Ir2Cu3Al3 (space group P3m1) was studied in PET-OMAD-S (machine-learned potential) (remark: without LO-TO splitting), where its highest optical phonon frequency at Γ equals 397 cm⁻¹.